[r²SCAN on HSE06 geometries] β-Si3N4 in P63/m, Al on Si's site, charge 0, spin 1/2, about Cs symmetry, nucleus: N with 3 Si at 1.74 to 1.76 Å, 2.82 Å from the atom with the most spin, mean of 2 alike: quadrupole coupling eQVzz/h of ¹⁴N = -1.27 MHz, net spin on the atom (in its Voronoi cell) = 0.114 electrons
[DD-PBE0 on HSE06 geometries] hexagonal gallium(III) nitride, Al_Ga–N_i pair, charge +2, spin 1/2, about C1 symmetry, nucleus: Ga with 4 N at 1.89 to 2.06 Å, 2.84 Å from the atom with the most spin: quadrupole coupling eQVzz/h of ⁶⁹Ga = 66.3 MHz, net spin on the atom (in its Voronoi cell) = 0.040 electrons
[r²SCAN ΔSCF on r²SCAN+rVV10 geometries] clean monoclinic HfO2(-111) slab, surface O atom (bonded to H and 2 Hf; 0.1 Å above the adsorbate-free surface's top heavy atom) beside reacted hexafluoroacetylacetone (enol) (split into C5HF6O2 (on Hf) and H (on O)), at a coverage of 0.76/nm² (remark: its lab check passed, but had no case like this; other products may be lower): core-level O 1s binding energy (from the vacuum level of the adsorbate-free surface, calibrated to one measured line) = 537.10 eV, core-level O 1s binding-energy shift (relative to the substrate's own line) = 1.62 eV, initial-state part of the O 1s shift (relative to the substrate's own line) = 0.45 eV, final-state (screening) part of the O 1s shift (relative to the substrate's own line) = 1.17 eV
[optB88-vdW//rev-vdW-DF2] reaction Al(CH3CH(CH2)CH3)3(g) + Rh(CH2CHCH2)3(g) → RhAl(s) + 3 CH3C(CH2)CH3(g) + 3 CH2CCH2(g) + 3 H2(g) (remark: this method missed its lab check, putting depositions too far uphill): electronic reaction energy = 3.65 eV, reaction free energy with each gas at 1 bar (200 °C) = -2.37 eV, reaction free energy with each gas at 1 bar (300 °C) = -3.42 eV, reaction free energy with each gas at 1 bar (400 °C) = -4.47 eV
[r2SCAN] InGaZnO4 quenched into the amorphous state at 3 K ps⁻¹, Ga atom (bonded to 5 O; 2.85 Å from the defect) at an O vacancy holding two H (charge +2; as one H on metal and a hydroxyl; the missing O was bonded to 1 In, 1 Ga and 2 Zn; nearest metals Ga at 1.9 Å, Zn at 2.1 Å, Zn at 2.5 Å, In at 2.6 Å and Ga at 3.5 Å) (remark: such values missed their lab check; a learned potential made the glass; includes a lasting rearrangement of the glass): quadrupole coupling C_Q of ⁷¹Ga = 20.6 MHz, field-gradient asymmetry η = 0.45
[r2SCAN] zinc(II) selenide (ZnSe) in F-43m, No. 216, (111) ESF, periodic images 52 Å apart (remark: not checked against measurements; a shift away from the gap comes only from the repetition): computed band gap narrowing = -0.004 eV, valence band edge relative to the perfect crystal's = 0.005 eV, conduction band edge relative to the perfect crystal's = 0.009 eV
[detailed balance with unit sticking on r²SCAN+rVV10//rev-vdW-DF2] Mo(N(CH3)2)4 adsorbed on Mo(321) (remark: the same calculation in rev-vdW-DF2 missed its lab check on binding energies; some starts fell apart, so it may be short-lived): log10 of the desorption rate constant in s⁻¹ (200 °C) = -28.9, log10 of the desorption rate constant in s⁻¹ (300 °C) = -20.0, log10 of the desorption rate constant in s⁻¹ (400 °C) = -13.8
[LDA on r²SCAN+rVV10 geometries] Sc_Hf + V_O complex at the (010)-plane 180° domain wall in Pca2₁ orthorhombic Hf0.5Zr0.5O2, X_2^- mode changes sign across the DW, polar layers unshifted (locally Pbca), [001] layered cation ordering, q = +1, pair at (0, 0, 0) and (0.25, -0.25, 0.25) in the nonpolar reference cell, O_3c site, 1 pair/53 Å² of DW, DW motion by O shifts across the cation plane (remark: not checked against measurements; uncorrected for its images' field, which can attract the wall): barrier for the wall to step through the defect (easier direction) = 0.885 eV, barrier for the wall to step through the defect (harder direction) = 0.970 eV, highest overall climb for the wall to pass the defect (easier direction) = 0.966 eV, highest overall climb for the wall to pass the defect (harder direction) = 0.970 eV
[HSE06 on r²SCAN geometries] glassy In2O3, In atom (bonded to 5 O; to 6 O without the defect; 3.44 Å from the defect) at interstitial H (charge +1; as a hydroxyl; nearest metals In at 2.4 Å, In at 2.4 Å, In at 2.8 Å, In at 2.9 Å and In at 3.3 Å) (remark: such values missed their lab check, which had only other elements; a learned potential made the glass): quadrupole coupling C_Q of ¹¹⁵In = 380 MHz
[HSE06] substitutional nitrogen impurity (N_O) in amorphous In-Ga-Zn-O of composition In:Ga:Zn = 2:1:3, at an O site originally bonded to Ga at 1.86 Å, Zn at 1.95 Å, Ga at 1.95 Å (remark: a learned potential made the glass; not checked against measurements, and a related check on crystals missed; the RPA puts such levels lower in energy; one site in one model): transition level below conduction band (+1/-1) = 0.71 eV
[ωB97M-V/SMD//B3LYP-D4] HF/AcOH-induced Si–O scission in Si(OSiH3)2F-OSiH3 (a cluster mimicking SiO2) in aqueous medium, reactants plus 3 explicit H2O, preformed etchant complex conc. 1 M, associative mechanism (remark: this method missed its lab check; in ωB97M-V/SMD it lies below a neighboring minimum, so is no barrier from that side): Gibbs energy of the second transition state relative to the separated reactants (H transfer, 25 °C) = 37.0 kJ/mol, Gibbs energy of the third transition state relative to the separated reactants (Si-O breaks, 25 °C) = 39.9 kJ/mol
[r²SCAN-D4//ωB97X-D3(BJ)] gas-phase dissociative ionization e⁻ + Ge(SiMe3)Cl3 → GeCl3 + SiMe3⁺ + 2 e⁻ (remark: not checked against measurements): thermochemical threshold energy at 0 K = 9.48 eV
[HISS + transition-state theory with a kT/h prefactor] vacant O site near the interface of amorphous Al2O3 on bixbyite-phase In2O3(001), 2.4 Å into the bixbyite In2O3 from interface 1, total charge +2, reaction: H in the O vacancy + H on a nearby anion → the vacancy + H2 (remark: one path at one site in one model; not checked against measurements): log10 of the zero-point-corrected reverse rate per second (at 125 °C) = 10.8, log10 of the zero-point-corrected reverse rate per second (at 400 °C) = 11.9
[RPBE//rev-vdW-DF2] step in which adsorbed CH3CHCH and adsorbed O react to give adsorbed CH3CHC and adsorbed OH on Co(0001) (remark: not checked against measurements): reaction energy (each species adsorbed separately) = -0.02 eV
[PBEsol] Nb-substituted CaTiO3 perovskite (2 Nb replacing Ti, 1 Ca vacancy, 8-f.u. cell), stress-free P1 cell, most stable ordering found, pseudocubic frame with a ≤ b ≤ c (remark: the same calculation in PBEsol on the r2SCAN+rVV10 structure missed its lab check): optical permittivity along a = 6.07, optical permittivity along b = 5.91, optical permittivity along c = 5.97
[CCSD(T)//PBE0-D3(BJ)] gas-phase reaction AgBr → Ag + Br: bond dissociation enthalpy at 298 K = 270.0 kJ/mol
[HSE06 on r²SCAN geometries] amorphous In-Ga-Zn oxide (In:Ga:Zn = 1:1:2), O atom (neighbours Ga at 1.83 Å (which has 4 O), Ga at 1.90 Å (4 O), Zn at 1.92 Å (3 O); 2.69 Å from the defect) at an O vacancy holding two H (charge +1; as two H on metals; the missing O was bonded to 1 Ga and 2 Zn; nearest metals Ga at 1.9 Å, Zn at 2.0 Å, Zn at 2.2 Å, Zn at 3.2 Å and Ga at 3.3 Å) (remark: a learned potential made the glass; the structure isn't a minimum in HSE06; this form is never the stable one in HSE06): net s spin on the atom (in its PAW sphere) = 0.001 electrons, net p spin on the atom (in its PAW sphere) = 0.067 electrons
[transition-state theory on RPBE//r²SCAN+rVV10] amorphous SiO2 with 4.1 OH per nm², reaction O-SiH2(NEt2)* → O-SiH3* + EtN=CHMe (β-hydride elimination; following O-H* + SiH2(NEt2)2 → O-SiH2(NEt2)* + HNEt2; the grafted Si is bonded to one O of the surface), 1.45 nm² cell (remark: not checked against measurements; one patch of a glass that a learned potential made): log10 of the rate constant of crossing the barrier in s⁻¹ (100 °C) = -19.9, log10 of the rate constant of crossing the barrier in s⁻¹ (200 °C) = -13.0, log10 of the rate constant of crossing the barrier in s⁻¹ (300 °C) = -8.5, log10 of the rate constant of crossing the barrier in s⁻¹ (400 °C) = -5.3
[HSE06 on r²SCAN geometries] amorphous indium gallium oxide with an atomic In:Ga ratio of 1:1, O atom (bonded to 2 In and 1 Ga; 2.35 Å from the defect) at interstitial H (charge +1; as a hydroxyl; nearest metals Ga at 2.5 Å, Ga at 2.6 Å, In at 2.7 Å, In at 3.0 Å and In at 3.0 Å) (remark: such values missed their lab check; a learned potential made the glass): quadrupole coupling C_Q of ¹⁷O = 3.54 MHz
[r²SCAN+rVV10//rev-vdW-DF2] H* on Ir(111) with 15.5 pre-adsorbed Si* per nm², 1.61 nm² surface supercell (remark: the same calculation in rev-vdW-DF2 missed its lab check on clean surfaces; the clean surface's cell may differ in width): change in adsorption energy from the clean surface (positive if weaker) = 0.41 eV
[CCSD(T)//PBE0-D3(BJ)] gas-phase reaction LaCl3(OMe2) → LaCl3 + Me2O (remark: not checked against measurements): bond dissociation enthalpy at 298 K = 118.8 kJ/mol
[RPBE//rev-vdW-DF2] the reaction SiH4* → SiH3* + H* on Ni-terminated δ-Ni2Si(100) (axes b < a < c) precovered with 1.9 (EtCp) per nm², 1.57 nm² cell (remark: the clean surface's cell may differ in width; the top lies below the separated reactants or products): energy of the transition state less that on the clean surface, both relative to the gas = 0.60 eV
[ωB97X-D3(BJ)] reactant complex of the gas-phase ligand exchange Pt(acac)2 + AlH3 → PtH(acac) + AlH2(acac), singlet; acac: acetylacetonate: Pt-O distance (bond that the reaction breaks) = 2.00 Å, Pt-O Mayer bond order (bond that the reaction breaks) = 1.01, Al-H distance (bond that the reaction breaks) = 1.60 Å, Al-H Mayer bond order (bond that the reaction breaks) = 0.94, Pt-H distance (bond that the reaction forms) = 3.23 Å, Pt-H Mayer bond order (bond that the reaction forms) = 0.02
[PBE0-D3(BJ)] gas-phase reaction Si(SiH3)F3 → Si(SiH3)F2 + F: bond dissociation enthalpy at 298 K = 637.1 kJ/mol, reaction entropy at 298 K and 1 bar = 156 J/(mol K)
[ωB97X-D3(BJ)] transition state for the gas-phase ligand-exchange reaction Ti(CH3)Cl3 + AlH3 → TiHCl3 + AlH2(CH3), S = 0 pathway, step 1 of 2: Al-C distance (bond that the reaction forms) = 2.78 Å, Al-C Mayer bond order (bond that the reaction forms) = 0.12
[HSE06-D3(BJ)//r²SCAN+rVV10] Si(100)-(2×1), with one H on each dimer atom, reaction Si-H* + Ru(PhEt)(Et-chd) → Si-Ru(Et-chd)(PhEt·H)* (Ru(PhEt)(Et-chd) = (1-ethyl-1,4-cyclohexadiene)(ethylbenzene)ruthenium), 1.18 nm² cell (remark: r2SCAN+rVV10 missed its lab check on barriers; a higher saddle may lie on the way; a lower path may exist; crowded by its periodic images): activation barrier (from the adsorbed state) = 1.05 eV, transition-state energy (relative to the separated reactants) = 0.26 eV
[r²SCAN-D4//ωB97X-D3(BJ)] gas-phase dissociative ionization e⁻ + NHMe → NMe + H⁺ + 2 e⁻, parent molecule: methylaminyl radical (remark: not checked against measurements): thermochemical threshold energy at 0 K = 17.11 eV
[DD-RSH-CAM + a hydrogenic model with r²SCAN's band mass] hexagonal moly disilicide, Al_i center (remark: an unsure finite-size correction; a lower state may be missing; the guest may have taken a host atom's site; this method missed its lab check): transition level above valence band (+1/0) = 0.36 eV, transition level below conduction band (+1/0) = 0.00 eV
[PBE0-D3(BJ)//ωB97X-D3(BJ)] Br-loss channel forming CFBr⁻ in DEA to gaseous CFBr2 (remark: not checked against measurements): thermochemical threshold energy at 0 K = 0.77 eV
[LAK with a full core hole on r²SCAN geometries] amorphous phase of In-Ga-Zn-O with 2:1:2 cation stoichiometry, O atom (neighbours Zn at 1.95 Å (which has 5 O), Zn at 2.10 Å (5 O), Zn at 2.11 Å (5 O), In at 2.22 Å (6 O)), defect-free, melt-quenched sample 3, broadened by 1 eV, energy scale aligned to the experimental peak of ZnO (remark: not checked against measurements; a learned potential made the glass): peak cross-section of the O K-edge absorption (1st of 3 peaks) = 1.28 Mb, peak cross-section of the O K-edge absorption (2nd of 3 peaks) = 0.65 Mb, peak cross-section of the O K-edge absorption (3rd of 3 peaks) = 0.50 Mb
[r²SCAN on r²SCAN+rVV10 geometries] free-standing (010) slab of antipolar orthorhombic (Pbca) Hf0.5Zr0.5O2 with 6 cation layers, bare slab biaxially strained by -3%, Hf and Zr on alternating cation planes, indices based on a 10.0 × 5.2 × 5.1 Å unit cell (remark: not checked against measurements): surface energy (mean of both faces, relative to the equally strained crystal) = 1.93 J/m², energy relative to the bulk monoclinic (P21/c) phase without strain = 609.3 meV per cation, energy of the equally strained crystal that it was cut from relative to the bulk monoclinic (P21/c) phase without strain = 130.3 meV per cation, magnitude of the difference between its faces' vacuum levels = 0.02 eV
[ωB97M-V/SMD//B3LYP-D4 with 12 explicit outer waters] [Hg(C2H7NO)(H2O)3]²⁺(aq), roughly trigonal bipyramidal, singlet, ligand bound by 1 alcohol OH and 1 amine N, protonated at coordinated alcohol O; ligand, in any protonation state: ethanolamine: total intrinsic atomic orbital charge on the outer waters = 0.48 e